First-principles data

BaZn2AlSn [I4mm, no. 107], Ga replacing Al, site fraction 1/5 | MACE-MPA-0 (machine-learned potential) | energy of substitution: -0.33 eV
Ni2In3 [P-3m1], Mg substituting for Ni, 1 in 12 | HSE | energy of substitution: 0.85 eV
TaOCl2Br [C2/m, no. 12], S replacing Cl (2-fold site), site fraction 1/12 | HSE06+D3(BJ) | energy of substitution: 2.30 eV
V2MoB4 [Immm, no. 71], C replacing B (9-fold site), site fraction 1/20 | SG4 (remark: doubtful: it includes the strain energy of another functional's geometry) | energy of substitution: 1.72 eV
ordered InAs0.2Sb0.8 [I-4, no. 82], Te replacing Sb, site fraction 1/12 | LDA (remark: doubtful: it includes the strain energy of another functional's geometry) | energy of substitution: -0.19 eV
Mo4GaGeC2 [P-6m2, no. 187], Sb replacing Ge, site fraction 1/4 | optPBE-vdW (remark: doubtful: it includes the strain energy of another functional's geometry) | energy of substitution: 0.90 eV
Ru3Sn7 [Im-3m, no. 229], Cu replacing Sn (7-fold site), site fraction 1/28 | TM (remark: doubtful: it includes the strain energy of another functional's geometry) | energy of substitution: 2.22 eV
In2Ga2PSb3 [Amm2], Si substituting for Ga (next to 4 Sb), 1 in 8 | r²SCAN | energy of substitution: 1.07 eV
WC-type molybdenum monocarbide, Bi replacing Mo, site fraction 1/18 | LDA (remark: doubtful: it includes the strain energy of another functional's geometry) | energy of substitution: 8.08 eV
ScTlTe2 [R-3m, no. 166], Sb replacing Te, site fraction 1/14 | r²SCAN | energy of substitution: 1.52 eV
Zr4CuP [P4/mcc], S substituting for P, 1 in 4 | PET-OMAD-S (machine-learned potential) | energy of substitution: -0.22 eV
W2Ru3Ir3 [Pm], Ag substituting for Ir (site 3 of 3), 1 in 12 | r²SCAN+SOC (remark: doubtful: it includes the strain energy of another functional's geometry) | energy of substitution: 2.38 eV
TaGe2 (tantalum digermanide) [P3_212, no. 153], Bi replacing Ge, site fraction 1/18 | HSE | energy of substitution: 2.14 eV
Ag13In3 [Amm2, no. 38], Si replacing In (next to 11 Ag and 1 In), site fraction 1/6 | HSE | energy of substitution: 1.21 eV
hcp Mg [P63/mmc], Ag substituting for Mg, 1 in 36 | r²SCAN (remark: doubtful) | energy of substitution: -0.23 eV
PtAgCu2 [P4/mmm, no. 123], Li replacing Ag, site fraction 1/8 | r²SCAN+rVV10 | energy of substitution: -0.27 eV